DFT results

formula & symmetry & system & theory & remark & electron effective mass m* [m_e] \\
\hline
Sr5CaO6 & C2/m & - & r2SCAN+D3(BJ) & doubtful & 0.52 \\
Ca4 Ge1 S1 Te4 & I4, No. 79 & - & DFT-PBEsol & - & 0.42 \\
ZnAl4As4Se & R3m & - & sX-LDA & - & 0.34 \\
Cd3Zn2S2Se3 & R3m & - & DFT-r2SCAN & - & 0.13 \\
magnesium tungsten oxide (MgWO$_4$) & C2/c, No. 15 & sheet, 1 monolayer & vdW-DF-cx & - & 3.01 \\
molybdenum tungsten osmium telluride (MoW$_3$Os$_2$Te$_8$) & P1, No. 1 & - & DFT-HSE06 & - & 0.74 \\
Ga5 P4 Sb1 & I-4, No. 82 & - & DFT-r2SCAN & doubtful & 0.30 \\
Bi5 S4 Sb1 Te5 & Cm, No. 8 & sheet, 1 monolayer & HSE06+D3(BJ) & - & 0.13 \\
CdAlCl4 & P-1 & - & HSE06+D3 & - & 0.74 \\
Ag2 Ga2 S1 Te3 & C2, No. 5 & - & DFT-r2SCAN & - & 0.10 \\
cesium copper gold chloride (Cs$_2$CuAuCl$_6$) & I4/mmm, No. 139 & - & DFT-PBEsol & - & 0.27 \\
P4 S5 Se1 & P1, No. 1 & - & rev-vdW-DF2 & doubtful: it relaxed to a cell whose proportions differ from the given one's by over 8% & 1.31 \\
Ge2 Si5 Sn1 & I-42m, No. 121 & - & optB88-vdW & doubtful & 0.13 \\
ZnTiO3 & Cmc21 & - & DFT-PBEsol & doubtful & 2.08 \\
Al3 As3 In2 P2 & Imm2, No. 44 & - & DFT-r2SCAN & - & 0.38 \\
NaLiH2Se2 & Pnn2 & - & DFT-r2SCAN & - & 0.40 \\
Fr2NiH4 & I4/mmm & - & DFT-HSE06 & - & 0.53 \\
Al3 Ga1 S2 Se2 & Cm, No. 8 & - & SCAN+rVV10 & - & 0.55 \\
Mg5 S1 Te4 & I-4m2, No. 119 & - & LMBJ & - & 0.31 \\
Cr1 P1 S3 Te1 & C2/m, No. 12 & - & mTASK & - & 1.12 \\
F2 H2 Hg1 Mg1 O2 & Pm, No. 6 & - & DFT (LDA) & - & 0.39 \\
Ge1 Pb2 Se4 & Ama2, No. 40 & - & DFT-r2SCAN & - & 0.41 \\
Ba2 S4 Si1 & Ama2, No. 40 & - & DFT-PBEsol & - & 0.87 \\
Cd1 Ge2 O6 Zn1 & R3, No. 146 & - & DFT (LDA) & - & 0.20 \\